First-principles data

Ba(NH3)2Br2 (R-3m) was studied in r²SCAN+rVV10, where its electron occupation of the 4p subshell per bromine atom equals 5.8 and its centroid of the occupied Br 4p PDOS (E_VBM = 0) equals -1.07 eV. Within r2SCAN meta-GGA, Zn₂Ga₅Al₂ (P1̄, no. 2) is found to have an electron occupation of the 3d subshell per zinc atom of 9.9, a centre of gravity of the occupied Zn 3d states with respect to the Fermi energy of -7.84 eV, an electron occupation of the 4s subshell per gallium atom of 1.2, a centre of gravity of the occupied Ga 4s states with respect to the Fermi energy of -5.88 eV, an electron occupation of the 4p subshell per gallium atom of 2.1 and a centre of gravity of the occupied Ga 4p states with respect to the Fermi energy of -4.13 eV.